{"compound": "H2O adsorbed at the bare (110) facet of GaP", "system": "coverage 0.80 × 10¹⁴ cm⁻², molecular state", "method": "HSE06-D3//r²SCAN+rVV10", "remark": "the same calculation in r2SCAN+rVV10 missed its lab check", "adsorbate binding energy E_b (more negative = stronger binding) [eV]": -1.04}
{"compound": "surface-hydroxylated m-HfO2(-111) (2.3 OH_t and 2.3 OH_br per nm²)", "system": "surface Hf atom (bonded to 6 O, and to C of the adsorbate; 1.5 Å below the adsorbate-free surface's top heavy atom) beside intact adsorbed 1,3-dimethylimidazol-2-ylidene, at a coverage of 0.76/nm²", "method": "PBEsol ΔSCF on r²SCAN+rVV10 geometries", "remark": "its lab check passed, but had no case like this; less sure for a transition metal in a compound", "ΔBE(Hf 4f7/2) vs. the substrate peak [eV]": 0.10}